{"compound": "ScZnSn", "space_group": "Pnma", "system": "(010) surface, 8.6 Å film", "method": "r2SCAN+D3(BJ)-ATM", "surface energy γ [J/m²]": 1.24}
{"compound": "InZn₇Sr₂", "space_group": "P4̄m2, No. 115", "system": "neutral vacancy on the Sr sublattice (VSr), 30-atom supercell, referenced to the pure elements", "method": "PET-OMat-S (machine-learned potential)", "E_f [eV]": 2.60}
{"compound": "Si2GeSn", "space_group": "Ama2", "system": "neutral Sn vacancy, 32-atom cell, from the pure elements", "method": "vdW-DF3-opt2", "remark": "doubtful: it includes the strain energy of another functional's geometry", "E_f [eV]": -0.15}
{"compound": "Cs2CoS2F", "space_group": "P-3m1", "system": "Ba substituting for Cs, 1 in 8", "method": "HSE06", "remark": "doubtful", "calculated widest DOS gap near the Fermi level E_F [eV]": 1.972}
{"compound": "YS2", "space_group": "C2/m", "system": "(010) surface, 4.3 Å film", "method": "HSE06", "avg. NN distance r_NN [Å]": 2.416, "film thickness (nucleus to nucleus) [Å]": 2.794, "smallest interatomic separation [Å]": 2.099}
{"compound": "Cd₆SeTe₅", "space_group": "P3m1, No. 156", "system": "neutral Se-on-Te antisite (SeTe) (site 1 of 5), cell size N_atoms = 36", "method": "DSH", "calculated widest DOS gap near the Fermi level E_F [eV]": 1.250, "calculated gap between the highest occupied and lowest unoccupied levels [eV]": 1.250}
{"compound": "Ga₂In₅As₇", "space_group": "R3m, No. 160", "system": "neutral vacancy on the Ga sublattice (VGa) (site 2 of 2), cell size N_atoms = 42", "method": "TM", "remark": "doubtful: the moment doesn't fit the electron count, so bands are partly filled on this k-mesh", "net μ_spin per cell [μB]": 1.208, "max. atomic spin moment m_s [μB]": 0.177}
{"compound": "CdPd₂Ce₂", "space_group": "P4/mbm, No. 127", "system": "(100)-oriented surface, thickness t = 7.7 Å", "method": "PBEsol", "surface energy γ [J/m²]": 1.40}
{"compound": "RuAsP", "space_group": "P2/m, No. 10", "system": "Sn dopant on an As site (SnAs), 1 in every 8 substituted", "method": "HSE06", "remark": "doubtful: it includes the strain energy of another functional's geometry", "substitution energy [eV]": 2.16}
{"compound": "ZnAg₆Ca₂", "space_group": "P3̄m1, No. 164", "system": "(101̄0)-oriented surface, thickness t = 10.1 Å", "method": "r2SCAN+D3(BJ)-ATM", "surface energy γ [J/m²]": 0.99}
{"compound": "YAu3Ga2", "space_group": "P-1", "method": "PBEsol", "D(E) averaged from about 0.4 eV below to about 0.4 eV above E_F [states/eV per atom]": 0.354}
{"compound": "InAuPt₂La₃Mg₂", "space_group": "Amm2, No. 38", "system": "(010)-oriented surface, thickness t = 13.2 Å", "method": "AM05", "D(E) averaged from about 0.2 eV below to about 0.2 eV above E_F [states/eV per atom]": 0.803}
{"compound": "Na₂Te₂O₇", "space_group": "Imma, No. 74", "system": "Zn dopant on a Na site (ZnNa) (site 1 of 2), 1 in every 8 substituted", "method": "r²SCAN", "a-axis length [Å]": 7.278, "b [Å]": 10.26, "unit-cell parameter c [Å]": 7.303, "average of the 8 shortest interatomic distances from the doping site [Å]": 2.422, "change in average atomic volume [%]": -0.388}
{"compound": "Bi₂CsF₇", "space_group": "Cmmm, No. 65", "system": "(100)-oriented surface, thickness t = 7.3 Å", "method": "HSE06", "EA [eV]": 2.25}
{"compound": "ordered In₀.₇₅Ga₀.₂₅P₀.₅Sb₀.₅", "space_group": "R3m, No. 160", "method": "AM05", "D(E) averaged from about 0.4 eV below to about 0.4 eV above E_F [states/eV per atom]": 0.043}
{"compound": "GaIn₂BP₄", "space_group": "Pm, No. 6", "method": "evGW0@PBEsol", "calculated widest DOS gap near the Fermi level E_F [eV]": 0.794, "calculated gap between the highest occupied and lowest unoccupied levels [eV]": 0.794}